crystal; space group; method; magnetization M [μ_B/atom]
BaCaAg2Bi2; P-3m1, no. 164; HSE06+D3; 0.0